DFT results

[r²SCAN+SOC] YPdTl (P31m), neutral Y_Pd center (next to 3 Tl and 6 Y), 27-atom supercell: electronic DOS in a window of about ±0.4 eV centered on the Fermi energy = 0.563 states/eV per atom
[BLYP] Zr4CoP (P4/mcc), Rh_Co center, site fraction 1/4: electronic DOS in a window of about ±0.4 eV centered on the Fermi energy = 0.995 states/eV per atom
[r2SCAN] Pd3NiCu2 (P4/mmm): electronic DOS in a window of about ±0.4 eV centered on the Fermi energy = 0.695 states/eV per atom, spin polarisation in the vicinity of the Fermi level = -48.80 %, largest atomic spin magnetic moment = 1.050 Bohr magnetons
[r2SCAN] PtCoO2 (R-3m), V substituting for Pt, 1 in 7: electronic DOS in a window of about ±0.4 eV centered on the Fermi energy = 0.197 states/eV per atom, spin polarisation in the vicinity of the Fermi level = 38.15 %, total spin moment per cell = 2.342 Bohr magnetons, largest atomic spin magnetic moment = 1.762 Bohr magnetons
[PBEsol] CaRuB (P4/nmm): electronic DOS in a window of about ±0.4 eV centered on the Fermi energy = 0.601 states/eV per atom
[HSE06] Sc3Au2Al4 (C2/m): electronic DOS in a window of about ±0.4 eV centered on the Fermi energy = 0.434 states/eV per atom
[PBEsol] Zr2Si (I4/mcm): electronic DOS in a window of about ±0.4 eV centered on the Fermi energy = 0.600 states/eV per atom
[r2SCAN] Fe4Co3Ni9 (R-3m), Mo_Fe center (next to 3 Co and 9 Ni), 8.33% Mo-doped: electronic DOS in a window of about ±0.4 eV centered on the Fermi energy = 0.604 states/eV per atom, spin polarisation in the vicinity of the Fermi level = -47.27 %, total spin moment per cell = 65.94 Bohr magnetons, largest atomic spin magnetic moment = 3.217 Bohr magnetons
[BLYP] ScInAl (P-6m2), neutral In_Sc center, 36-atom supercell: electronic DOS in a window of about ±0.4 eV centered on the Fermi energy = 0.469 states/eV per atom
[vdW-DF2] AuCuSi2 (P2/m), neutral Si_Cu center, 32-atom supercell: electronic DOS in a window of about ±0.4 eV centered on the Fermi energy = 0.220 states/eV per atom
[AM05] Nb2MnRu3 (P4/mmm): electronic DOS in a window of about ±0.4 eV centered on the Fermi energy = 0.786 states/eV per atom, spin polarisation in the vicinity of the Fermi level = 12.56 %, largest atomic spin magnetic moment = 3.492 Bohr magnetons
[PBEsol] Fe4CoNi15 (P4/mmm): electronic DOS in a window of about ±0.4 eV centered on the Fermi energy = 0.982 states/eV per atom, spin polarisation in the vicinity of the Fermi level = -64.66 %, largest atomic spin magnetic moment = 2.878 Bohr magnetons
[HSE06] AuCu2In (I-4m2), neutral In vacancy, 36-atom cell: electronic DOS in a window of about ±0.4 eV centered on the Fermi energy = 0.241 states/eV per atom
[HSE06] Ti5RuFe4 (P4/mmm), Hf_Ti center (site 1 of 3), site fraction 1/20: electronic DOS in a window of about ±0.4 eV centered on the Fermi energy = 0.148 states/eV per atom
[HSE06] Ca2Au9Sn (C2/m), Pd_Au center (6-fold site), site fraction 1/27: electronic DOS in a window of about ±0.4 eV centered on the Fermi energy = 0.282 states/eV per atom
[r2SCAN] ordered W0.5Mo0.5Ni (P4/mmm): electronic DOS in a window of about ±0.4 eV centered on the Fermi energy = 0.920 states/eV per atom
[HSE06] Hf6C5 (R-3m), Zr_Hf center (site 2 of 3), site fraction 1/18: electronic DOS in a window of about ±0.4 eV centered on the Fermi energy = 0.359 states/eV per atom
[r2SCAN] Sc4ZrNi2Bi (Fmmm), Sn substituting for Bi, 1 in 4: electronic DOS in a window of about ±0.4 eV centered on the Fermi energy = 0.963 states/eV per atom
[vdW-DF3-opt2] Au2Zn3Sn2 (P6_3/mmc), neutral O_i center, 42-atom supercell: electronic DOS in a window of about ±0.4 eV centered on the Fermi energy = 0.313 states/eV per atom
[rVV10] ZrSnS3Se (Cm), Br_S center (site 4 of 6), 16.7% Br-doped: electronic DOS in a window of about ±0.4 eV centered on the Fermi energy = 0.258 states/eV per atom
[HSE06] PtSbAs (P2_1/c): electronic DOS in a window of about ±0.4 eV centered on the Fermi energy = 0.131 states/eV per atom
[EV93] MgLa9Sn2 (P4/mmm): electronic DOS in a window of about ±0.4 eV centered on the Fermi energy = 1.329 states/eV per atom
[r2SCAN] CuGa5O8 (F-43m), Cl_O center (next to 4 Ga), site fraction 1/16: electronic DOS in a window of about ±0.4 eV centered on the Fermi energy = 0.108 states/eV per atom, total spin moment per cell = 0.000 Bohr magnetons, largest atomic spin magnetic moment = 0.000 Bohr magnetons
[HISS] Rh3Ga4 (R-3m), neutral Ga vacancy (11-fold site), 28-atom cell: electronic DOS in a window of about ±0.4 eV centered on the Fermi energy = 0.339 states/eV per atom